Computed values

| compound | space group | system | theory | elastic stiffness coefficient c44 [GPa] | isotropic Poisson ratio (VRH) | v_L (polycrystal) [km s⁻¹] | shear sound speed (polycrystalline) [km s⁻¹] | elastic Debye temperature θ_D [K] |
|---|---|---|---|---|---|---|---|---|
| Sc2Te3 | R-3c | - | MACE-MPA-0 (machine-learned potential) | 26.09 | 0.298 | 3.774 | 2.025 | 215.4 |
| MgLaPt2Al2 | P-3m1 | - | PET-MAD-S 1.6 (machine-learned potential) | 23.94 | 0.328 | 3.792 | 1.921 | 237.9 |
| CaIr2Pb7 | I4/mmm | on the lattice of CaIr2In7 | PET-OMat-S (machine-learned potential) | 23.43 | 0.402 | 3.280 | 1.328 | 156.2 |
| tetragonal VAs | I41md | - | DFT-r2SCAN | 97.89 | 0.257 | 6.385 | 3.652 | 490.1 |